InZr3C [No. 221], neutral missing In atom, supercell of 40 atoms by OFR2 -> DOS within ~0.4 eV of E_F 0.608 states/eV per atom
Sn2S3Te [Pmc21], sheet, 2 layers by rVV10 -> DOS within ~0.2 eV of E_F 0.219 states/eV per atom
Au3Mn [No. 194], (0001) face, t_film = 4.7 Å by DFT (PBEsol) (remark: not the ground state) -> DOS within ~0.2 eV of E_F 0.355 states/eV per atom, maximum atom-resolved spin moment 4.239 μ_B
Al5WNbTi [No. 123], Ta-for-W substitution, site fraction 1/4 by r2SCAN meta-GGA -> energy of substitution -1.02 eV
Ir2Zr [No. 141] by r²SCAN+SOC -> DOS within ~0.4 eV of E_F 0.610 states/eV per atom
AgCu8 [R-3] by DFT (PBEsol) -> elastic stiffness c33 264.6 GPa, elastic stiffness c44 44.58 GPa, Poisson's ratio ν_H in the Hill approximation 0.366, longitudinal sound speed in the polycrystalline material 4.843 km/s, S-wave velocity of the polycrystalline material 2.225 km/s, θ_D from the mean sound velocity 326.4 K
BiKSe2 [No. 160], (11-20) face, t_film = 4.2 Å by HSE06 hybrid DFT -> electron affinity χ 2.16 eV
SnRu2Cr [No. 166] by revTPSS (remark: doubtful: the average over energy may be far from the value at the Fermi level itself, and can even change the other way) -> DOS within ~0.4 eV of E_F 0.386 states/eV per atom
Bi2MgF12 [No. 2] by PET-MAD-S 1.6+D3(BJ) (machine-learned potential) -> VRH shear modulus G 19.46 GPa, E_VRH 46.41 GPa, Poisson's ratio ν_H in the Hill approximation 0.192
RhNiCu4 [P4/mmm], (110) surface, 3.6 Å film by PBEsol+SOC -> net spin moment 0.14 Bohr magnetons per atom
Pb5Mg2S7 [No. 12], Sb-for-S substitution (site 1 of 4), site fraction 1/21 by DFT-LDA (remark: doubtful) -> total magnetic moment per cell 0.082 μ_B, maximum atom-resolved spin moment 0.012 μ_B
RhHfSi [No. 62] by rSCAN -> DOS within ~0.4 eV of E_F 0.582 states/eV per atom
GaIn2NaI4 [No. 10], neutral antisite I on the Na sublattice, supercell of 32 atoms by WC -> computed energy separation between the highest filled and lowest empty states 0.000 eV
Zr3Mo3N4 [R32], neutral H interstitial, 40-atom cell by DFT (PBEsol) -> DOS within ~0.4 eV of E_F 0.505 states/eV per atom
Mo6W5V [No. 71], Re-for-Mo substitution (next to 2 V and 6 W), site fraction 1/12 by HSE06 hybrid DFT -> energy of substitution -0.36 eV
tetragonal rutile vanadium dioxide, Si-for-O substitution, doped with 12.5% silicon by r2SCAN meta-GGA (remark: doubtful: the cells may differ in a second way, such as a distortion that only some of them made, so their differences needn't come from the stated change) -> DOS within ~0.4 eV of E_F 0.328 states/eV per atom, spin polarization P close to the Fermi level 99.63 %, total magnetic moment per cell 8 μ_B, maximum atom-resolved spin moment 2.036 μ_B
ordered Sn0.5Ge0.25Si0.25 [No. 164], (10-10) face, 11.0-Å-thick slab passivated with hydrogen by HSE12s (remark: doubtful: this k-mesh is coarse for a metal) -> vacuum work function 4.13 eV
Sn2Ge3Se2Te3 [R3m], neutral Ge vacancy (site 3 of 3), 40-atom cell by HSE06 hybrid DFT -> computed widest DOS gap near the Fermi level E_F 0.455 eV, computed energy separation between the highest filled and lowest empty states 0.000 eV
ZnPt4SrSb [No. 2], neutral missing Pt atom (site 2 of 4), vs. pure elements, 42 atoms/cell by r²SCAN+SOC (remark: doubtful: it includes the strain energy of another functional's geometry) -> formation energy E_f 1.98 eV
rock-salt indium phosphide, Te-for-P substitution, site fraction 1/27 by r2SCAN meta-GGA (remark: doubtful) -> DOS within ~0.4 eV of E_F 0.373 states/eV per atom
r-Al2Ti, Mg-for-Ti substitution, doped with 12.5% magnesium by MS1 -> DOS within ~0.4 eV of E_F 0.415 states/eV per atom
M'-ytterbium tantalate, (010) face, t_film = 16.0 Å by r2SCAN meta-GGA (remark: 4f levels left out) -> electron affinity χ 3.44 eV
CoIrSr2Si2 [No. 115], Pt-for-Ir substitution, site fraction 1/4 by r2SCAN meta-GGA -> DOS within ~0.4 eV of E_F 0.480 states/eV per atom
TaV2W3 [P4/mmm], neutral V vacancy, 24-atom cell by HSE03 -> DOS within ~0.4 eV of E_F 0.735 states/eV per atom